DFT-r2SCAN gives Mn2CoAl (F-43m) (remark: doubtful: the run may have ended in a false, metastable or unconverged electronic or spin state) a largest single-site spin moment (m_max) of 3.664 Bohr magnetons. DFT-PBEsol gives InN3Sc2 (P-3m1, #164) (-1.2% biaxial strain in the (0001) plane) a volume of 11 Å^3/atom. DFT-HSE06 predicts that BaGe2Mg2 (I4/mmm, #139) (on the lattice of BaMg2Au2) has a density of states N(E) averaged over approximately EF ± 0.2 eV of 0.487 states/eV per atom. DFT-r2SCAN predicts that B3O6P (C2, #5) has an electron effective mass m* of 1.50 m_0. DFT-PBEsol predicts that NiAu3 (P4/mmm) (-4.5% biaxial strain in the (001) plane) has a lowest q = 0 optical phonon frequency ν_opt (minus sign if imaginary) of 55.75 1/cm. DFT-HSE06 predicts that GeO4Ti (P2_1/c, #14) (on the lattice of GeSiO4) has a calculated lowest direct band-gap energy E_dir of 3.943 eV. CAM-B3LYP+SOC gives O5Sb2 (Fdd2, #43) (-1% biaxial strain in the (001) plane) a calculated energy gap of 5.8 eV. Experimentally, O5Sb2 (phase not stated) has a band gap of 3.0 eV (anodic passive film on the metal). DFT-PBEsol gives O4Rb2Te (I4/mmm, #139) a θD from the mean sound velocity of 339.1 K. DFT (LDA) gives ordered SrS0.5Se0.5 (R-3m, #166) a volume of 27 Å^3/atom. DFT-PBEsol gives PdF4 (Fdd2) a lowest q = 0 optical phonon frequency ν_opt (minus sign if imaginary) of 34.89 1/cm. DFT-PBEsol gives AlCaPt2Ti (I-4m2, #119) a formation enthalpy of -0.9 eV per atom. DFT-PBEsol gives Ge4S3Se2Sn2Te (Cm, #8) (remark: doubtful: the cell and its end members may not have kept one structure) an enthalpy of mixing ΔH_mix from the P3m1 end members SnGe2SeTe2 and SnGe2SeS2 of 17.09 meV atom⁻¹. DFT-r2SCAN gives BiIS2Zn (C2/m, #12) a volume of 25 Å^3/atom. DFT-HSE06 predicts that AlAs2B6P5 (R3m, #160) has a calculated energy gap of 0.0 eV. DFT (LDA) gives FePtPdCu (F222) a density of states N(E) averaged over approximately EF ± 0.4 eV of 0.712 states/eV per atom, a spin polarization near the Fermi level of -50.37 % and a largest single-site spin moment (m_max) of 3.058 Bohr magnetons. DFT-PBEsol gives GaAlAsSb (Pmm2) (-1.5% biaxial strain in the (001) plane) a strain energy of 3.636 meV atom⁻¹ and an average in-plane stress (tensile positive) of -1.490 GPa. DFT-r2SCAN predicts that F6In2Pd (Fm-3m, #225) has a harmonic mean of the directional hole effective masses of 1.692 m_0. DFT-HSE06 predicts that Na2S4SnTh (P2/m, #10) has a Na-site bond length averaged over the 6 nearest neighbours of 2.984 Å. DFT-HSE06 predicts that H2LiO3PS (Cm, #8) (remark: doubtful: two programs disagree under PBEsol) has a lattice parameter a of 5.936 Å and a unit-cell edge length b of 6.670 Å. DFT-r2SCAN gives Al2LaNi5 (I4/mmm, #139) a theoretical density of 7.433 g cm⁻³, a mean nearest-neighbor separation of 2.515 Å, a lattice parameter a of 3.948 Å, a unit-cell parameter c of 13.94 Å and an average Ni-site bond length (first coordination sphere) of 2.729 Å. optB88-vdW predicts that Ag2SrTe2 (P-3m1, #164) (remark: without LO-TO splitting) has an ω_max(Γ) of 131 1/cm. MACE-MPA-0 (machine-learned potential) gives ordered Rb0.8Li0.2I (R-3m, #166) a formation enthalpy of -1.5 eV per atom. PET-OMAD-S (machine-learned potential) gives C2CaLa4Sn2Sr (I4/mmm, #139) a volume of 27 Å^3/atom. HSE03 gives InO2V (R-3m, #166) (+3% shear strain between [0001] and [1-100]) a density of states N(E) averaged over approximately EF ± 0.2 eV of 0.043 states/eV per atom, a spin polarization near the Fermi level of -20.82 %, a largest single-site spin moment (m_max) of 1.667 Bohr magnetons, a strain energy of 1.549 meV atom⁻¹ and a shear stress σs of 1.253 GPa.